* tetragonal SnTiO3 [P4mm, tetragonal]: PBEsol (remark: doubtful) mean electron effective mass 0.99 m_e